First-principles data

Calculations on a surface Ti atom (bonded to 4 O, and to 2 F of the adsorbate; 1.7 Å below the adsorbate-free surface's top heavy atom) beside reacted NF3 (split into NO (with O from the slab, with no bond to the surface) and 3 × F (on Ti)) on (001)-oriented anatase TiO2 after surface hydroxylation (4.7 × 10¹⁴ terminal OH groups/cm²) (surface coverage 0.78 nm⁻²) with r2SCAN+rVV10 (remark: the real surface's full reconstruction is left out; other products may be lower) yield a shortest Ti-O bond distance of 1.88 Å, a longest Ti–O bond of 1.93 Å, a min. Ti-F bond length (F in adsorbate) of 1.90 Å and a largest Ti(surface)–F(adsorbate) bond distance of 2.00 Å.